Within r2SCAN, neutral Ag on the As site (AgAs) in Ag2ZnAsS4 (space group I-4, #82) (32-atom cell) is found to have an average outward relaxation of the first-neighbor shell around the defect of 0.114 Å and a largest displacement magnitude among host-lattice atoms of 0.329 Å.